Simulation summary

## wurtzite gallium mononitride (P6$_{3}$mc)
SevenNet-l3i5 (machine-learned potential) results
lowest zone-center optical phonon frequency (negative if imaginary): 138.9 cm-1

## trigonal ordered Sn$_{0.25}$Ge$_{0.375}$Si$_{0.375}$ (P3m1)
MACE-MPA-0 (machine-learned potential) results
lowest zone-center optical phonon frequency (negative if imaginary): 47.05 cm-1

## tetragonal Cs$_{2}$AuAsCl$_{6}$ (P4/mmm)
PET-MAD-S 1.6 (machine-learned potential) results
lowest zone-center optical phonon frequency (negative if imaginary): -116.2 cm-1

## wurtzite cadmium monosulfide (P6$_{3}$mc)
PBEsol results
lowest zone-center optical phonon frequency (negative if imaginary): 43.60 cm-1

## Mg2HfZrO6 (Fm-3m)
PBEsol results
lowest zone-center optical phonon frequency (negative if imaginary): -301.3 cm-1

## 2H-silver nickel oxide (P6$_{3}$/mmc)
PET-OMat-S (machine-learned potential) results
lowest zone-center optical phonon frequency (negative if imaginary): 40.33 cm-1

## tetragonal Mg$_{2}$ZnO$_{3}$ (I4/mmm), under uniaxial strain of +0.8% in the [100] direction
rigid-ion Morse (force field) results
lowest zone-center optical phonon frequency (negative if imaginary): 165.3 cm-1

## OsAl2 (I4/mmm), +1.6% biaxial strain in the (001) plane
PBEsol results
lowest zone-center optical phonon frequency (negative if imaginary): 235.7 cm-1

## RuFeTe2Se2 (P2/m)
PBE results
remark: doubtful
lowest zone-center optical phonon frequency (negative if imaginary): 107.4 cm-1

## monoclinic B$_{4}$P$_{2}$AsSb (Cm)
GFN1-xTB (tight binding) results
lowest zone-center optical phonon frequency (negative if imaginary): 113.8 cm-1

## trigonal ordered In$_{0.5}$Ga$_{0.5}$Se (P$\bar{3}$m1)
PBE+D3(BJ) results
lowest zone-center optical phonon frequency (negative if imaginary): 17.80 cm-1

## TiMoN2 (P63/mmc)
SevenNet-l3i5 (machine-learned potential) results
lowest zone-center optical phonon frequency (negative if imaginary): -156.2 cm-1

## orthorhombic ordered Mg$_{0.5}$Zn$_{0.5}$O (Pmmn)
PBE results
lowest zone-center optical phonon frequency (negative if imaginary): 85.47 cm-1
average electronic part of the relative permittivity: 4.222
polarization-averaged long-wavelength refractive index: 2.055

## ZrSi5N8 (I-4)
PET-OMat-S (machine-learned potential) results
lowest zone-center optical phonon frequency (negative if imaginary): 96.92 cm-1

## cubic NbWMo$_{2}$ (Fm$\bar{3}$m)
SevenNet-0 (machine-learned potential) results
lowest zone-center optical phonon frequency (negative if imaginary): 57.80 cm-1

## MnBr2, sheet
PBEsol results
lowest zone-center optical phonon frequency (negative if imaginary): 87.14 cm-1